Calculated properties

1. Sr3Ag3Zn in C2/m: DFT (r2SCAN) electrons per atom (filled shells, Ag 4d) 9.9, band centre from the Fermi level (filled shells, Ag 4d) -5.06 eV, electrons per atom (filled shells, Zn 3d) 10, band centre from the Fermi level (filled shells, Zn 3d) -7.50 eV
2. Ta2MoSi6 in C222: DFT (r2SCAN) electrons per atom (filled shells, Ta 5d) 4.5, band centre from the Fermi level (filled shells, Ta 5d) -3.22 eV, electrons per atom (filled shells, Mo 4d) 5.6, band centre from the Fermi level (filled shells, Mo 4d) -3.19 eV, electrons per atom (filled shells, Si 3p) 2.7, band centre from the Fermi level (filled shells, Si 3p) -4.80 eV
3. SrLaPd4In2 in P-6m2: DFT (r2SCAN) electrons per atom (filled shells, In 5s) 1.3, band centre from the Fermi level (filled shells, In 5s) -5.90 eV, electrons per atom (filled shells, In 5p) 2.1, band centre from the Fermi level (filled shells, In 5p) -2.56 eV
4. Zr4IrZn in I422: DFT (r2SCAN) electrons per atom (filled shells, Zr 4d) 3.1, band centre from the Fermi level (filled shells, Zr 4d) -1.45 eV, electrons per atom (filled shells, Ir 5d) 8.0, band centre from the Fermi level (filled shells, Ir 5d) -3.25 eV, electrons per atom (filled shells, Zn 3d) 9.9, band centre from the Fermi level (filled shells, Zn 3d) -7.36 eV
5. Mo2O4(SO4) in P21: r2SCAN+U electrons per atom (filled shells, Mo 4d) 3.6, band centre from the valence band top (filled shells, Mo 4d) -5.02 eV, electrons per atom (filled shells, S 3p) 1.2, band centre from the valence band top (filled shells, S 3p) -8.28 eV, electrons per atom (filled shells, O 2p) 4.8, band centre from the valence band top (filled shells, O 2p) -4.65 eV
6. Sr2La3PaN6 in C2/m: DFT (r2SCAN) electrons per atom (filled shells, La 5d) 1.6, band centre from the valence band top (filled shells, La 5d) -1.69 eV, electrons per atom (filled shells, La 4f) 0.2, band centre from the valence band top (filled shells, La 4f) -1.11 eV, electrons per atom (filled shells, Pa 6d) 2.2, band centre from the valence band top (filled shells, Pa 6d) -2.07 eV
7. NaTl2AsO4 in P21/m: DFT (r2SCAN) electrons per atom (filled shells, As 4p) 1.2, band centre from the valence band top (filled shells, As 4p) -4.75 eV, electrons per atom (filled shells, O 2p) 5.0, band centre from the valence band top (filled shells, O 2p) -2.43 eV
8. Ac2Mn2O3Se2 in I4/mmm: DFT (r2SCAN) electrons per atom (filled shells, Mn 3d) 5.3, band centre from the valence band top (filled shells, Mn 3d) -3.06 eV, electrons per atom (filled shells, Ac 6d) 1.2, band centre from the valence band top (filled shells, Ac 6d) -3.51 eV, electrons per atom (filled shells, Ac 5f) 0.4, band centre from the valence band top (filled shells, Ac 5f) -2.90 eV
9. C10H12N8S2Zn in C2/c: r2SCAN+rVV10 electrons per atom (filled shells, Zn 3d) 9.9, band centre from the valence band top (filled shells, Zn 3d) -5.12 eV, electrons per atom (filled shells, C 2p) 2.6, band centre from the valence band top (filled shells, C 2p) -5.03 eV, electrons per atom (filled shells, N 2p) 3.5, band centre from the valence band top (filled shells, N 2p) -4.48 eV
10. YPd5Ag2 in I4/mmm: DFT (r2SCAN) electrons per atom (filled shells, Y 4d) 1.9, band centre from the Fermi level (filled shells, Y 4d) -2.77 eV, electrons per atom (filled shells, Pd 4d) 9.4, band centre from the Fermi level (filled shells, Pd 4d) -2.30 eV, electrons per atom (filled shells, Ag 4d) 9.8, band centre from the Fermi level (filled shells, Ag 4d) -4.29 eV
11. Ba2Mg3AlGe4 in P-4m2: DFT (r2SCAN) electrons per atom (filled shells, Ge 4p) 3.8, band centre from the Fermi level (filled shells, Ge 4p) -2.39 eV
12. LuNiGe in Pnma: DFT (r2SCAN) electrons per atom (filled shells, Ge 4s) 1.3, band centre from the Fermi level (filled shells, Ge 4s) -9.17 eV, electrons per atom (filled shells, Ge 4p) 3.2, band centre from the Fermi level (filled shells, Ge 4p) -3.13 eV